Computed values

Q: What does HSE06-D3(BJ)//r²SCAN+rVV10 give for the etch step CH3Cl(g) → CH3 (on 1 Ge) + Cl (on 1 Ge) (CH3Cl breaking its C-Cl bond) on bare Ge(111), with adatoms and rest atoms (2×2) (1.66 nm² cell) (remark: not checked against measurements)?
A: The E_ads = E(surface + reactant) − E(surface) − E(reactant) is -0.41 eV and the product energy minus the sum of the isolated reactant energies is -2.12 eV.

Q: What does DFT-r2SCAN give for Ge on Zr's site next to interstitial O in monoclinic ZrO2 in P21/c (charge +2, at a 3-fold site of O, C1 symmetry, local vibrational mode: the 2nd highest of 2, mainly a stretch of O-O) (remark: may lie within the host's longitudinal optical band)?
A: The squared mass-weighted eigenvector weight on the defect's O having the longer O-O nearest-neighbor distance is 0.50 and the mode kinetic energy fraction on O at 1.49 Å from the defect's O is 0.48.

Task: estimate the DFT-r2SCAN result for Nb interstitial migration in Ta2C in P-3m1 (remark: not checked against measurements; a lower, disordered structure isn't counted).
Answer: activation energy for migration within the (001) plane 2.60 eV, migration energy for three-dimensional diffusion 3.22 eV and highest saddle-point energy along the Nb diffusion path relative to bulk Nb 11.17 eV

Task: estimate the r²SCAN+rVV10 result for the etch step (*O)SiF3 + HCl(g) + NH3(g) → *OH + NH3(g) + SiClF3(g) (HCl breaking the last Si-O back bond, with NH3 as the proton's relay; once the site has reacted with 1 HF) on hydroxylated α-quartz SiO2(0001) (9.7 geminal silanols/nm²) (1.44 nm² cell).
Answer: zero-point contribution to ΔE_rxn from separated reactants to separated products 0.11 eV

Task: estimate the r²SCAN+rVV10 result for the band of the free N-H stretch of hydrogen-bonded NH2 bonded to Si (one mode per cell) at the reacting site after the step N-HfCl2(NH2)* + NH3 → N-HfCl(NH2)2* + HCl (earlier: HfCl4 binds at N-H and loses Cl as HCl, then NH3 replaces the grafted group's Cl with NH2, releasing HCl) on β-Si3N4(0001) functionalized with NH2 at 6.0/nm² and NH at 6.0/nm² (1.5 nm² cell) (remark: such values missed their lab check in r2SCAN+rVV10; the product may have lower forms; rough for a hydrogen-bonded group).
Answer: anharmonic frequency (Morse estimate) 3391 cm-1

Q: What does r²SCAN + T-matrix and Boltzmann transport give for Zn-site Pt in GaInZnO4 in R3m (ordered model, charge +2, 2 unpaired electrons, no free-carrier scattering, 1e20 defects/cm³) (remark: this method missed its lab check on dopants that give free carriers; the defect's scattering is probably a little low; leaves out scattering by the defect's spin or reorientation; the real, disordered material conducts heat much less well)?
A: The average inverse relaxation time for phonon-defect scattering at 0.5 THz is 0.38 ns⁻¹ and the average inverse relaxation time for phonon-defect scattering at 1 THz is 58 ns⁻¹.

Q: What does RPBE//rev-vdW-DF2 give for IrF6(ads) → IrF5(ads) + F(ads) on Si-terminated IrSi(011), axes b < a < c, at an Ir precoverage of 19.1 nm⁻² (1.57 nm² cell) (remark: the surface itself rearranges; the top lies below the separated reactants or products)?
A: The intrinsic activation energy of the surface step, from the adsorbed reactant is -0.39 eV and the apparent activation energy relative to the gas-phase reactant is -1.36 eV.

Q: What does HSE06 (partly with r²SCAN force constants) + T-matrix and Boltzmann transport give for Zn-site Sn in cubic ZnTe (neutral, Sn relaxed off the site, like an interstitial beside a vacancy, 1e20 defects/cm³) (remark: the same calculation in r2SCAN missed its lab check)?
A: The mean phonon scattering rate at 0.5 THz due solely to defect-induced IFC changes is 0.40 ns⁻¹, the mean phonon scattering rate at 1 THz due solely to defect-induced IFC changes is 15 ns⁻¹, the mean phonon scattering rate at 1.5 THz due solely to defect-induced IFC changes is 77 ns⁻¹ and the mean phonon scattering rate at 2 THz due solely to defect-induced IFC changes is 85 ns⁻¹.

Task: estimate the binary-encounter-Bethe (BEB) theory on Hartree-Fock orbitals with an ωB97M-V threshold result for gaseous SnF2(OH)2 (name: difluorodihydroxotin) (remark: this method missed its lab check).
Answer: σ_max (total electron-impact ionization) 8.08 Å²

Q: What does PBEsol on rescaled r²SCAN geometries give for a self-supporting film (orientation (110), thickness 2.96 nm) of Rh in Fm-3m (22 atomic layers, 300 K, current along [001]) (remark: not checked against measurements; functionals differ widely on its moments)?
A: The ballistic conductance per unit width G/W is 57.9 G₀/nm, the Sharvin conductance per unit cross section G_Sh/A is 1.53 ×10¹⁵ S/m², the ballistic G/A as a fraction of the bulk value is 0.638 and the conductivity relative to bulk at the same constant relaxation time is 0.416.

Task: estimate the r²SCAN with semicore states result for an In atom (bonded to 5 O at 2.05 to 2.19 Å) (the lower in coupling of 2 such) in amorphous phase of In-Ga-Zn-O with 4:1:1 cation stoichiometry (defect-free, quenched sample 5) (remark: such values missed their lab check, which had only other elements; a learned potential made the glass; the sign means little, as η is near 1).
Answer: ¹¹⁵In nuclear quadrupole coupling constant (C_Q) 191 MHz

Task: estimate the TASK result for V_O defect in the interface region of Al2O3 on Ge(001) (6.0 Å into the amorphous Al2O3 from interface 1, the upper (001) face of Ge against Al2O3, at a site bonded to 3 Al) (remark: one site in one model; one charge is only metastable; includes a wider rearrangement of the stack; the same calculation in HSE06 missed its lab check).
Answer: (+1/0) charge transition level above the Ge VBM 1.30 eV

Q: What does DFT-r2SCAN give for Sc-doped antipolar orthorhombic Pbca HfO2 with 12.5% Sc on the cation sites and 3.12% charge-compensating O vacancies on the O sites (clamped to the polar phase's (111) plane at -2% biaxial strain, in its own lowest orientation, one quasi-random Hf28Sc4O62 cell) (remark: not checked against measurements)?
A: The calculated band-gap energy (counting any defect levels) is 4.36 eV.

Q: What does HSE06-D3(BJ)//r²SCAN+rVV10 give for the reaction O-H* + ZrCl4 → O-ZrCl3* + HCl (first ligand exchange) on La2O3 (0001) (hexagonal, hydroxylated, 10.0 OH/nm²) (1.20 nm² cell) (remark: r2SCAN+rVV10 missed its lab check on barriers; a higher saddle may lie on the way)?
A: The activation energy referenced to an intermediate is 0.99 eV, the E_TS relative to separated reactants is -3.46 eV, the reverse activation energy from an intermediate is 0.96 eV and the overall energy barrier including desorption (largest rise from any state to a later one) is 1.56 eV.

Q: What does HSE06 on r²SCAN geometries give for an O atom (bonded to 3 In; 3.39 Å from the defect) at an O vacancy (charge +2; the missing O was bonded to 3 In and 1 Ga; nearest metals In at 2.3 Å, In at 2.3 Å, Ga at 2.5 Å, In at 2.9 Å and Ga at 3.6 Å) in indium gallium oxide (amorphous, 1 In per 2 Ga) (remark: such values missed their lab check; a learned potential made the glass; includes a lasting rearrangement of the glass)?
A: The ¹⁷O NMR quadrupolar coupling parameter C_Q is 5.79 MHz.

Task: estimate the LAK on r²SCAN geometries result for a Zn atom (bonded to 4 O; 3.80 Å from the defect) at interstitial H (charge +1; as a hydroxyl; nearest metals Zn at 2.4 Å, Ga at 2.4 Å, In at 2.4 Å, In at 2.5 Å and Zn at 2.6 Å) in amorphous phase of In-Ga-Zn-O with 5:1:3 cation stoichiometry (remark: such values missed their lab check; a learned potential made the glass).
Answer: C_Q (e²qQ/h) of ⁶⁷Zn -37.6 MHz

Q: What does r²SCAN with semicore states give for an O atom (bonded to 2 In and 2 Zn at 1.89 to 2.18 Å) in amorphous In-Zn oxide (In:Zn = 2:1) (defect-free, quenched sample 5) (remark: such values missed their lab check; a learned potential made the glass; the sign means little, as η is near 1)?
A: The ¹⁷O NMR quadrupolar coupling parameter C_Q is 1.80 MHz.

Q: What does RPBE on r²SCAN geometries give for Zr-site Mg in ZrB2 in P6/mmm (remark: not checked against measurements; may not be converged with the cell's size)?
A: The heat of solution of magnesium (references: bulk Mg and bulk Zr) is 2.71 eV.

Q: What does HSE06 + one-dimensional multiphonon theory give for Al-site As in wurtzite AlN (net spin 1 μB at charge +1 and 0 μB at charge 0) (remark: one charge is never the lowest (negative U); one vibration describes it poorly; depends on where the coupling is taken; such values missed their lab check badly, and real capture can be far faster)?
A: The direct nonradiative multiphonon hole capture cross section at T = 300 K, initial charge state 0 is 1.2e-19 cm², the direct nonradiative multiphonon hole capture cross section at T = 150 K, initial charge state 0 is 7.6e-20 cm², the direct nonradiative multiphonon hole capture cross section at T = 450 K, initial charge state 0 is 2.8e-19 cm², the C_p (300 K, direct multiphonon capture, defect charge q = 0 before capture) is 1.1e-12 cm³/s and the activation energy of the hole capture cross section near 300 K for charge state 0 is 0.04 eV.

Q: What does r²SCAN on HSE06 geometries give for the complex formed by F at an interstitial site and C-site B in 4H-SiC (4H polytype, charge -1, spin 1/2, on the quasi-cubic site of C, about Cs symmetry, nucleus: C with 4 Si at 1.86 to 1.93 Å, 4.49 Å from the atom with the most spin) (remark: this charge is never the stable one; in a test radical the isotropic part was over 25% off the all-electron value)?
A: The ¹³C isotropic hyperfine parameter a_iso is 5.38 MHz and the dipolar ¹³C hyperfine coupling constant T (A∥ = a_iso + 2T) is 1.90 MHz.

Q: What does DFT-r2SCAN give for a Zn atom (bonded to 4 O; 2.53 Å from the defect) at interstitial H (charge +1; as a hydroxyl; nearest metals Zn at 2.5 Å, In at 2.6 Å, In at 2.7 Å, Zn at 2.9 Å and In at 3.1 Å) in amorphous phase of In-Ga-Zn-O with 2:1:2 cation stoichiometry (remark: such values missed their lab check; a learned potential made the glass)?
A: The C_Q (e²qQ/h) of ⁶⁷Zn is -16.1 MHz and the η (EFG) is 0.56.

Task: estimate the B2GP-PLYP-D3(BJ)//ωB97X-D3(BJ) result for the gas-phase dissociative ionization e⁻ + Te(OH)(OtBu) → Te(OH)⁺ + OtBu + 2 e⁻ (remark: not checked against measurements).
Answer: 0 K thermochemical threshold energy 11.05 eV

Q: What does DFT-HSE06 give for an O vacancy holding one H (charge 0; as H on metal; the missing O was bonded to 1 In and 2 Ga; nearest metals Ga at 1.8 Å, Ga at 2.0 Å, In at 2.5 Å, In at 2.6 Å and Ga at 3.5 Å) in amorphous In-Ga-Zn oxide (In:Ga:Zn = 2:3:1) (remark: not checked against measurements; a learned potential made the glass; it may ionize in a larger cell)?
A: The energy relative to the average of the states with one more and one fewer electron (positive means this form is never stable) is 0.91 eV.

Task: estimate the DFT-r2SCAN result for Nb-site Ag in ferroelectric NbLiO3 in R3c.
Answer: nearest-neighbor Ag-O distance (charge state -3) 2.10 Å, off-centre displacement of the Ag atom at charge -3 0.06 Å, nearest-neighbor Ag-O distance (charge state -4) 2.19 Å and off-centre displacement of the Ag atom at charge -4 0.07 Å

Task: estimate the harmonic transition-state theory on optB88-vdW//rev-vdW-DF2 result for HI* + O* → OH* + I* on CoSi2 (110), mixed Co–Si terminated surface (remark: the same calculation in rev-vdW-DF2 missed its lab check on barriers).
Answer: log10 of the backward rate constant in site⁻¹ s⁻¹ at 300 °C and unit coverages 8.8

Task: estimate the ωB97M-V/SMD//B3LYP-D4 result for the third intermediate in the aqueous cleavage of the Si-N bond of SiF3-N(CH3)2 (a cluster model of SiCN) by H3PO4 (3 further explicit waters, etchant at 1 mol/L, associative path; at this point: adduct).
Answer: Wiberg bond order (WBO) of the silicon–nitrogen bond to the leaving group 0.43, intrinsic atomic orbital partial charge on the central silicon atom 1.92 e and IAO charge q(N) of the leaving atom -0.47 e

Q: What does DFT-PBEsol give for diffusion of the interstitial B along the coincidence interface of tetragonal MoSi2(110) with Ti-terminated TiN(111) (matched at 4:9 surface cells, rotated by 0.1°, TiN strained by 0.9% and 0.6%) (remark: the same calculation in r2SCAN missed its lab check; an idealized interface)?
A: The diffusion barrier along [-111] is 2.40 eV, the in-plane migration barrier perpendicular to [-111] is 2.40 eV, the lowest activation energy for migration along the boundary minus that in the bulk is 0.45 eV and the migration barrier in the easiest direction minus the bulk's, plus the segregation energy is -1.03 eV.

Q: What does r²SCAN+rVV10//rev-vdW-DF2 give for the loss of one H atom from adsorbed CH3CH(CH3)CH3 to the Al/Ru-terminated RuAl(110) surface, leaving CH3CH(CH2)CH3* and H* (remark: the same calculation in rev-vdW-DF2 missed its lab check; the slab's lower magnetic state isn't used)?
A: The intrinsic activation energy of the surface step, from the adsorbed reactant is 0.63 eV and the apparent activation energy relative to the gas-phase reactant is -0.02 eV.

Q: What does DD-r²SCAN give for the complex formed by a Zn-site vacancy and O-site F in wurtzite ZnO (net spin 1 μB at charge 0 and 0 μB at charge -1) (remark: such values missed their lab check)?
A: The E(q = 0, R_eq of q = -1) − E(q = 0, R_eq of q = 0) is 0.74 eV, the S_HR in charge state 0, from the geometry of charge state -1 is 23, the 1D effective phonon energy ħΩ, charge 0, 0/-1 CCD is 26 meV, the E(q = -1, R_eq of q = 0) − E(q = -1, R_eq of q = -1) is 0.98 eV, the S_HR in charge state -1, from the geometry of charge state 0 is 27 and the 1D effective phonon energy ħΩ, charge -1, 0/-1 CCD is 32 meV.

Task: estimate the r²SCAN-D4/SMD//B3LYP-D4 result for aqueous Si-Si bond oxidation by H2O2 with added HF in the SiHF2-SiH3 cluster used to model silicon (3 further explicit waters, etchant at 1 mol/L, its parts already together, multistep oxidation) (remark: this method missed its lab check).
Answer: G(reactant complex) − G(separated reactants) at 25 °C 21.6 kJ/mol, Gibbs free energy change for forming the intermediate adduct from the separated reactants at 25 °C 25.2 kJ/mol, G(TS2) − G(separated reactants), 2 Si–O bonds form, Si–Si breaks, O–O breaks, 25 °C 14.2 kJ/mol and free energy of the product complex with respect to the isolated reactants at 25 °C -547.9 kJ/mol

Q: What does DD-RSH-CAM give for B-site Bi in cubic BN (remark: spin-orbit coupling matters here, and is left out; not converged with the cell's size)?
A: The double donor level (2+/+) above E_v is 3.30 eV, the double donor level (2+/+) below E_c is 3.24 eV, the donor level (+/0) above E_v is 4.57 eV and the donor level (+/0) below E_c is 1.97 eV.

Q: What does r²SCAN+rVV10 give for the ligand transfer F* + Zn(CH3)2 → CH3* + ZnF(CH3), which hands CH3 to a top Hf atom (originally bonded to 6 F) on (100) facet of HfF4 (1.52 nm² cell) (remark: the saddle covers only part of the step; the saddle may be that of another motion)?
A: The C-Hf separation at the saddle point (bond formed in the reaction) is 2.41 Å, the Zn-F separation at the saddle point (bond formed in the reaction) is 2.11 Å, the Zn-C separation at the saddle point (bond broken in the reaction) is 2.08 Å, the F-Hf separation at the saddle point (bond broken in the reaction) is 1.96 Å and the lower bound on the imaginary frequency of the first-order saddle point is 26 cm-1.